{"compound": "gas-phase ligand-exchange reaction SiBr2(CH3)2 + Al(CH3)3 → SiBr(CH3)3 + Al(CH3)2Br", "method": "ωB97X-D3(BJ)", "reaction entropy at 298 K and 1 bar [J/(mol K)]": -1.5, "zero-point contribution to the reaction enthalpy [kJ/mol]": 4.7}